First-principles data

Q: What does r2SCAN+rVV10 and r2SCAN give for Mg2CdSe3 (Cc) (remark: signs depend on the cell's orientation)?
A: The piezoelectric modulus d11 is 4.1 pC/N, the piezoelectric modulus d12 is -4.0 pC/N, the piezoelectric modulus d13 is -0.1 pC/N, the piezoelectric modulus d15 is 5.8 pC/N, the piezoelectric modulus d24 is 6.4 pC/N and the piezoelectric modulus d26 is -7.8 pC/N.